Calculated properties

Cu₂AlIr (P4mm, tetragonal) by PET-OMat-S (machine-learned potential) => lowest optical phonon at the zone centre (negative if imaginary) 128.6 cm⁻¹
Bi4Se2S (R-3m), at 1.5 GPa by rVV10 => lowest optical phonon at the zone centre (negative if imaginary) 29.17 cm⁻¹